[PET-OMat-S (machine-learned potential)] As2 Cu2 Hf2 Pb1 Si1 [P-4m2], in the Hf₂Cu₂GeSiAs₂ lattice: compression modulus = 162 GPa
[GAM] Al3 Co3 Cu1 [R3m], -1.5% [0001] uniaxial strain: mean density of states in a window of roughly ±0.2 eV centred on EF = 0.685 states/eV per atom, DOS spin polarization near EF = -53.94 %, maximum local spin moment = 1.889 Bohr magnetons